Computed values

formula	case	theory	remark	result
the aqueous cleavage of the Hf-N bond of Hf(NH2)3-NHHf(NH2)3 (a cluster model of a nitrogen-rich nitride of Hf) by H3PO4	3 further explicit waters, etchant at 1 mol/L, a path on which the metal first binds the new group	PBE0-D3(BJ)/SMD//B3LYP-D4	this method missed its lab check; the change with temperature is unreliable; another path, with a much lower barrier, may be taken instead; the metal has fewer neighbors than in many solids, so may react far more easily than its film; the metal may hold too few waters; ωB97M-V's barriers on metals are below measured ones; forms with a further bridge, which can be much lower, were left out	lg(k/s⁻¹) per bond from Eyring theory at 80 °C and c(etchant) = 1 mol/L 2.0; lg(k/s⁻¹) per bond from Eyring theory at 160 °C and c(etchant) = 1 mol/L 4.1
wet-etch step in which HF in water breaks the Ge-Si bond of the SiGe cluster model GeH2(OH)-SiH3	3 further explicit waters, etchant at 1 mol/L, direct path with no adduct	r2SCAN-D4/SMD//B3LYP-D4	this method missed its lab check; the change with temperature is unreliable; ωB97M-V's barriers for Ge and SiGe are far above those from measured etch rates	lg(k/s⁻¹) per bond from Eyring theory at 80 °C and c(etchant) = 1 mol/L -9.3
HO2⁻-induced Ga–O scission in Ga(OH)2(H2O)-OGa(OH)2(H2O) (a cluster mimicking Ga2O3) in aqueous medium via a pathway that preserves the reagent's O–O bond	3 further explicit waters, etchant at 1 mol/L, a path on which the metal first binds the new group	ωB97M-V/C-PCM//B3LYP-D4	this method missed its lab check; the change with temperature is unreliable; the metal has fewer neighbors than in many solids, so may react far more easily than its film; the metal may hold too few waters; ωB97M-V's barriers on metals are below measured ones; forms with a further bridge, which can be much lower, were left out	lg(k/s⁻¹) per bond from Eyring theory at 80 °C and c(etchant) = 1 mol/L 6.7
aqueous cleavage of the Si-H bond of Si(SiH3)3-H (a cluster model of silicon) by HF2⁻ with NH4⁺	3 further explicit waters, etchant at 1 mol/L, its parts already together, associative path	PBE0-D3(BJ)/SMD//B3LYP-D4	this method missed its lab check; the change with temperature is unreliable	log10 of the reaction rate per bond in 1/s from the Eyring equation at 80 °C with the preassociated etchant complex at 1 M -1.4
Ge–Si bond oxidation by peracetic acid in water (GeF3–SiH3 cluster model of SiGe)	3 further explicit waters, etchant at 1 mol/L, multistep oxidation	PBE0-D3(BJ)/SMD//B3LYP-D4	this method missed its lab check; the change with temperature is unreliable; ωB97M-V's barriers for Ge and SiGe are far above those from measured etch rates	lg(k/s⁻¹) per bond from Eyring theory at 80 °C and c(etchant) = 1 mol/L 4.9
the aqueous oxidation of the Si-Si bond of Si(SiH3)2(OH)-SiH3 (a cluster model of silicon) by H2O2	6 further explicit waters, etchant at 1 mol/L, multistep oxidation	ωB97M-V/C-PCM//B3LYP-D4	this method missed its lab check; the change with temperature is unreliable	lg(k/s⁻¹) per bond from Eyring theory at 80 °C and c(etchant) = 1 mol/L -2.8
Si-O bond-breaking step in wet etching of Zr silicate by aqueous OH⁻ (cluster model Si(OH)3-OZr(OH)3)	3 further explicit waters, etchant at 1 mol/L, associative path	LC-ωPBE-D3(BJ)/SMD//B3LYP-D4	this method missed its lab check; the change with temperature is unreliable; the metal has fewer neighbors than in many solids, so may react far more easily than its film; the metal may hold too few waters; forms with a further bridge, which can be much lower, were left out	lg(k/s⁻¹) per bond from Eyring theory at 80 °C and c(etchant) = 1 mol/L 1.4
Si(OH)3–OSi(OH)3 + H2O (aqueous Si–O cleavage assisted by HF, SiO2 cluster model)	3 further explicit waters, etchant at 1 mol/L, associative path	PBE0-D3(BJ)/SMD//B3LYP-D4	this method missed its lab check; the change with temperature is unreliable	lg(k/s⁻¹) per bond from Eyring theory at 80 °C and c(etchant) = 1 mol/L -1.4
the aqueous cleavage of the Si-N bond of SiH(NH2)2-NHSiH3 (a cluster model of hydrogen-rich nitride or polysilazane) by HF	3 further explicit waters, etchant at 1 mol/L, associative path	r2SCAN-D4/SMD//B3LYP-D4	this method missed its lab check; the change with temperature is unreliable; probably overstates the barrier, as another protonated group would leave first; ωB97M-V's Si-N barriers are far below those from measured etch rates	lg(k/s⁻¹) per bond from Eyring theory at 80 °C and c(etchant) = 1 mol/L 4.3
aqueous reaction of H3PO4 with Si(NH2)2F–NHSiH3 (a molecular model of silicon nitride) to cleave the Si–N linkage	6 further explicit waters, etchant at 1 mol/L, associative path	ωB97M-V/C-PCM//B3LYP-D4	this method missed its lab check; the change with temperature is unreliable; probably overstates the barrier, as another protonated group would leave first; ωB97M-V's Si-N barriers are far below those from measured etch rates	lg(k/s⁻¹) per bond from Eyring theory at 80 °C and c(etchant) = 1 mol/L 7.2; lg(k/s⁻¹) per bond from Eyring theory at 160 °C and c(etchant) = 1 mol/L 8.3
GeHF2-SiH3 + H2O2 reaction in water (Ge–Si bond oxidation, cluster model of SiGe)	3 further explicit waters, etchant at 1 mol/L, multistep oxidation	r2SCAN-D4/SMD//B3LYP-D4	this method missed its lab check; the change with temperature is unreliable; ωB97M-V's barriers for Ge and SiGe are far above those from measured etch rates	lg(k/s⁻¹) per bond from Eyring theory at 80 °C and c(etchant) = 1 mol/L 5.1
F⁻-induced scission of the Si-Cl bond of the halogen-etched Si model cluster Si(SiH3)3-Cl in water	no further explicit waters, etchant at 1 mol/L, direct path with no adduct	ωB97M-V/C-PCM//B3LYP-D4	this method missed its lab check; the change with temperature is unreliable; rough, as its top isn't a saddle; with so few waters the separated reactants lie too high, so the etchant seems too reactive	lg(k/s⁻¹) per bond from Eyring theory at 80 °C and c(etchant) = 1 mol/L 9.2
aqueous oxidation of the Si-H bond of Si(SiH3)3-H (a cluster model of silicon) by H2O2 with H3O⁺	3 further explicit waters, etchant at 1 mol/L, its parts already together, one-step oxidation	ωB97M-V/C-PCM//B3LYP-D4	this method missed its lab check; the change with temperature is unreliable; probably too high, as this functional overestimates saddles with a long O-O bond	log10 of the reaction rate per bond in 1/s from the Eyring equation at 80 °C with the preassociated etchant complex at 1 M -8.8
attack of aqueous F⁻, accompanied by NH4⁺, that breaks the Si–Si bond of the Si cluster model SiH2(SiH3)-SiH3	3 further explicit waters, etchant at 1 mol/L, its parts already together, associative path	LC-ωPBE-D3(BJ)/SMD//B3LYP-D4	this method missed its lab check; the change with temperature is unreliable	log10 of the reaction rate per bond in 1/s from the Eyring equation at 80 °C with the preassociated etchant complex at 1 M -7.1
peracetic acid oxidation of the Si-H bond of SiH2F-H in water	3 further explicit waters, etchant at 1 mol/L, multistep oxidation	ωB97M-V/C-PCM//B3LYP-D4	this method missed its lab check; the change with temperature is unreliable	lg(k/s⁻¹) per bond from Eyring theory at 80 °C and c(etchant) = 1 mol/L -2.9
aqueous cleavage of the Si-O bond of Si(OH)-O at a corner of the cage Si4O6, whose other corners bear H (a cluster model of SiO2) by HF2⁻	3 further explicit waters, etchant at 1 mol/L, associative path	ωB97M-V/C-PCM//B3LYP-D4	this method missed its lab check; the change with temperature is unreliable	lg(k/s⁻¹) per bond from Eyring theory at 80 °C and c(etchant) = 1 mol/L 6.3